DFT results

Crystal & Symmetry & Theory & Result \\
\hline
orthorhombic calcium zirconate & #62 & r²SCAN & mean surface energy of the equilibrium shape 1.36 J/m²; share of the equilibrium shape on its main form of face 43 %; flatness of the equilibrium shape 1.01; elongation of the equilibrium shape 1.04; sphericity of the equilibrium shape 0.94; formation energy of a 5 nm particle -3.455 eV per atom \\
Nb2MnFe2Si & Cmcm & r²SCAN & bulk modulus 194 GPa \\
Ba2MgUO6 & Fm-3m & r²SCAN & shear modulus 62 GPa; Young's modulus 158 GPa \\
Ta$_{2}$Cs$_{3}$As$_{4}$O$_{12}$Cl & #166 & HSE & calculated least direct gap 4.64 eV; calculated band gap with spin-orbit coupling 4.34 eV \\